TiSiO<sub>4</sub> (Cmmm), point defect V<sub>Si</sub><sup>0</sup>, 24-atom host supercell; PBE; mean radial shift ⟨Δr⟩ of the defect's first neighbours (negative if inward): 0.239 Å; maximum host-atom displacement: 0.473 Å
AlCuAsI (R3m), two-dimensional crystal, 4-layer stack; PBE+D3(BJ) (remark: doubtful); WF: 4.34 eV
PtIr<sub>2</sub>Pd<sub>3</sub>Ge<sub>3</sub> (Pm); PBEsol; electronic density of states near the Fermi level (within about 0.4 eV): 0.523 states/eV per atom; excess enthalpy over a mechanical mixture of Pm PdPtGe and Pm PdIrGe: -12.89 meV/atom
PdSi(001) surface (P4/nmm), slab thickness = 20.1 Å; PW91 (remark: doubtful); electronic density of states near the Fermi level (within about 0.2 eV): 0.272 states/eV per atom
alpha′-Ag3In (Pm-3m); PBEsol+SOC; electronic density of states near the Fermi level (within about 0.2 eV): 0.287 states/eV per atom; average Fermi velocity: 12.40 10⁵ m/s
V<sub>2</sub>AlAuO<sub>7</sub> (C2), point defect W<sub>V</sub>, substitution level 1/6; PBE (remark: doubtful: it includes the strain energy of another functional's geometry); energy of substitution: 1.67 eV
GaInNSb(11-20) surface (P3m1), slab thickness = 3.9 Å; PBEsol; electron affinity (EA): 3.59 eV
anatase HfO<sub>2</sub>(110) surface, slab thickness = 4.2 Å; PBE; nearest-neighbor distance averaged over all atoms: 1.975 Å; geometric slab thickness excluding atomic radii: 2.950 Å; min. internuclear distance: 1.936 Å
trigonal Te(0001) surface (P3<sub>1</sub>21), slab thickness = 6.0 Å; BLYP; electron affinity (EA): 4.55 eV [experimental value: Te (P3121): electron affinity = 4.6 eV]
C14 Al<sub>2</sub>Zr, point defect Si<sub>Al</sub> (site 1 of 2), substitution level 1/24; LDA (remark: doubtful: it includes the strain energy of another functional's geometry); energy of substitution: 0.09 eV
CuBiSeO(100) surface (P4/nmm), slab thickness = 7.9 Å; RPBE (remark: doubtful: it includes the strain energy of another functional's geometry); surface energy: 0.21 J/m^2
BaSrH3NSe6 (P-62c); r2SCAN; average volume per atom: 23.4 Å³ per atom
Ti4CS (F222); PBEsol; average volume per atom: 15.0 Å³ per atom
ordered Ge<sub>2.5</sub>Si<sub>1.5</sub>C(010) surface (Cm), slab thickness = 7.3 Å; LDA; electron affinity (EA): 4.73 eV
FeMn<sub>2</sub>SSe<sub>2</sub> (P3m1), point defect V<sub>Se</sub><sup>0</sup> (next to 3 Fe and 3 Mn), relative to the pure elements, supercell of 24 atoms; SevenNet-l3i5 (machine-learned potential); defect formation energy: 1.10 eV
AlB2-type YB<sub>2</sub>, point defect Hf<sub>Y</sub>, substitution level 1/8; r2SCAN; electronic density of states near the Fermi level (within about 0.4 eV): 0.270 states/eV per atom